Calculations on an O vacancy with added 2 H near the interface of orthorhombic Hf0.5Zr0.5O2(100) on amorphous Al2O3 (0.0 Å into the amorphous Al2O3 from interface 1) with DFT-r2SCAN (remark: one site in one model; not checked against measurements) yield a binding energy (positive if bound) relative to 2 free H atoms (charge +1 before and after) of 4.43 eV, a binding energy (positive if bound) relative to 2 free H atoms (charge 0 before and after) of 5.77 eV, a binding energy (positive if bound) relative to 2 free H atoms (charge -1 before and after) of 5.78 eV and a binding energy (positive if bound) relative to 2 free H atoms (Fermi level at the CBM of orthorhombic Hf0.5Zr0.5O2) of 5.77 eV.

Calculations on a regular Si-Si bond with 2 added H atoms near the SiO2/Si0.75Ge0.25(001) interface, Si0.75Ge0.25 strained to Si (in the Si0.75Ge0.25, 1.5 Å away from interface 1) with DFT-r2SCAN (remark: one site in one model; includes a wider rearrangement of the stack; its depth differs with its charge; not checked against measurements) yield a binding energy (positive if bound) relative to 2 free H atoms (charge 0 before and after) of 4.07 eV, a binding energy (positive if bound) relative to 2 free H atoms (Fermi level at the VBM of Si0.75Ge0.25) of 4.07 eV, a binding energy (positive if bound) relative to 2 free H atoms (Fermi level at mid-gap of Si0.75Ge0.25) of 4.07 eV and a binding energy (positive if bound) relative to 2 free H atoms (Fermi level at the CBM of Si0.75Ge0.25) of 4.07 eV.

Calculations on an O vacancy with 2 H atoms added near the interface between amorphous Al2O3 and β-Ga2O3(-201) (3.1 Å deep in a-Al2O3, measured from interface 1) with DFT-HSE06 (remark: one site in one model; a lower structure may be missing; the passivant doesn't stay bonded at the defect; its depth differs with its charge; not checked against measurements) yield a binding energy (positive if bound) relative to 2 free H atoms (Fermi level at the VBM of β-Ga2O3) of 10.80 eV and a binding energy (positive if bound) relative to 2 free H atoms (Fermi level at mid-gap of β-Ga2O3) of 6.61 eV.